First-principles data

At the PBEsol level, SnRh (space group C2/m, No. 12) shows an enthalpy of formation of -0.44 eV per atom.

At the HSE06 level, RuIr3O8 (space group Immm, No. 71) (under uniaxial strain of +2% in the [100] direction) shows a computed bandgap of 0.00 eV.

At the LDA level, CrN (space group I4/mmm) (-2% uniaxial strain along [100]) shows a mean density of states in a window of roughly ±0.4 eV centred on E_F of 0.807 states/eV per atom and a maximum local spin moment of 1.966 μ_B. When unstrained CrN (phase not stated) is measured, the ordered moment is 2.36 μB (for Cr, 4.2 K, low-temperature distorted phase, neutron diffraction).

At the r2SCAN+rVV10 level, MnI2 (manganese diiodide) (space group C2/m, No. 12) shows a volume per atom of 33.4 Å³/atom.

According to SevenNet-0 (machine-learned potential), Hg3SnS4 (space group Pmm2, No. 25) has a v_t (polycrystal) of 0.676 km/s and an elastic-constant Debye temperature T_D of 75.13 K.

At the LDA level, Lu4NO3 (space group Pm-3m, No. 221) shows an enthalpy of formation of -2.95 eV per atom.

At the PBEsol level, Sr3Ga (space group P4/mmm) shows a second-order elastic constant C33 of 26.21 GPa, a second-order elastic constant C44 of 13.03 GPa, a Poisson's ratio (Hill) of 0.234, a polycrystalline longitudinal elastic wave velocity v_l of 3.163 km/s, a v_t (polycrystal) of 1.864 km/s and an elastic-constant Debye temperature T_D of 180.8 K.

According to r2SCAN+D3(BJ), ZrHf4S10 (space group C2/m, No. 12) has a shortest center-to-vertex distance in the Zr coordination polyhedron of 2.556 Å and a maximum first-shell Zr–neighbour separation r_max of 2.565 Å.

According to HSE06, FeKO3 (space group Pm-3m, No. 221) (magnetic configuration: parallel) has a mean density of states in a window of roughly ±0.4 eV centred on E_F of 0.269 states/eV per atom, a spin polarization near E_F of -54.58 % and a maximum local spin moment of 3.173 μ_B.

According to BEEF-vdW, Ti3Ta7 (space group C2/m) has a mean density of states in a window of roughly ±0.2 eV centred on E_F of 1.772 states/eV per atom.

According to PET-MAD-S 1.6 (machine-learned potential), In4AlP4Sb (space group Imm2) (+3% biaxial strain in the (001) plane) has a strain energy of 11.93 meV atom⁻¹ and an average of the two in-plane principal stresses (tension taken as positive) of 2.407 GPa.

At the HSE06+D3(BJ) level, TaSnTiS6 (space group R3, No. 146) (under biaxial strain of +1.6% in the (0001) plane) shows a computed bandgap of 0.00 eV.

At the HSE06 level, V4S2Te3Se3 (space group Pm, No. 6) shows a computed bandgap of 0.00 eV.

At the SevenNet-0 (machine-learned potential) level, LiAuCl2 (space group R-3m) shows a second-order elastic constant C44 of 2.05 GPa, a Poisson's ratio (Hill) of 0.379, a polycrystalline longitudinal elastic wave velocity v_l of 2.221 km/s, a v_t (polycrystal) of 0.980 km/s and an elastic-constant Debye temperature T_D of 112.7 K.

According to OFR2, ZrCr4Se8 (space group P-3m1, No. 164) (under biaxial strain of +1.5% in the (0001) plane) has a mean density of states in a window of roughly ±0.4 eV centred on E_F of 0.346 states/eV per atom, a spin polarization near E_F of 59.73 % and a maximum local spin moment of 2.910 μ_B.

According to r2SCAN, HfZr3O8 (space group I-42m) (+1.5% biaxial strain in the (100) plane) has a lowest photon energy hν with α ≥ 10 μm⁻¹ of 5.035 eV, a power reflection coefficient at 589 nm of 15.13 %, an optical constant n at 589 nm of 2.273, an optical constant k at λ = 589 nm of 0.000, an optical constant n at 193 nm of 2.991 and an optical constant k at λ = 193 nm of 1.027.

According to PET-OMat-S (machine-learned potential), Co4HfGe3 (space group I4/mmm, No. 139) has a volume per atom of 13.0 Å³/atom.

According to LDA, Pd3Au2In2 (space group C2/m) has a mean density of states in a window of roughly ±0.2 eV centred on E_F of 0.306 states/eV per atom.

According to HSE06+D3, AsOF (space group Cc, No. 9) (under biaxial strain of +2% in the (100) plane) has a maximum first-shell F–neighbour separation r_max of 1.778 Å.

At the optB86b-vdW level, Ag15P4S16Cl3 (space group I-43d) (+3% biaxial strain in the (110) plane) shows a computed lowest direct band-gap energy E_dir of 1.183 eV.

According to HSE06, AgTa3 (space group Pm-3n, No. 223) has an enthalpy of formation of 0.30 eV per atom.

At the PBEsol+D3 level, C3Se8 (space group P-1) (at 1 GPa) shows an effective mass of electrons of 1.38 m_e.

According to r2SCAN, Cd2MgCaBa2Sb2As2 (space group Cm, No. 8) has a volume per atom of 29.9 Å³/atom.

At the PBEsol level, PtF4 (space group I41md) (+0.75% uniaxial strain along [110]) (remark: doubtful: the cell may not be fully relaxed) shows an effective mass of electrons of 3.90 m_e.

According to HSE06, Bi2ScKO6 (space group R3, No. 146) has a computed lowest direct band-gap energy E_dir of 1.615 eV.

According to r2SCAN, PtNiPdSi2 (space group Pmc2_1, No. 26) (+2.4% biaxial strain in (100), no Poisson relaxation) has a mean density of states in a window of roughly ±0.2 eV centred on E_F of 0.165 states/eV per atom, a strain energy of 17.30 meV atom⁻¹ and an average of the two in-plane principal stresses (tension taken as positive) of 7.997 GPa.

According to HSE06+D3(BJ), C7H5Br2NO2 (space group P-1, No. 2) (+3% strain along the [001] axis, no transverse cell relaxation) has a computed lowest direct band-gap energy E_dir of 3.849 eV and an orientationally averaged effective hole mass (harmonic average) of 3.243 m_e.

According to r2SCAN+D3(BJ), C10H24Cu2N4O8 (space group P-1) (at 4 GPa) (remark: not the ground state; doubtful: two programs disagree under rVV10) has a unit cell dimension b of 7.920 Å and a c-axis length of 7.759 Å.

At the PET-OMAD-S (machine-learned potential) level, SrHfO3 (strontium hafnium oxide) (space group Cmcm, No. 63) (under uniaxial strain of -2% in the [100] direction) shows a volume per atom of 20.3 Å³/atom.

According to OFR2, YIr2GeP (space group I4mm) has a computed bandgap of 0.00 eV.

At the r2SCAN level, hcp scandium (space group P6_3/mmc, No. 194) shows a computed bandgap of 0.00 eV. As measured, it has a band gap of 0 eV (a metal, no gap).

According to GW (G₀W₀@r2SCAN), LiYBaSe3 (space group Cmcm, No. 63) has a computed lowest direct band-gap energy E_dir of 2.971 eV.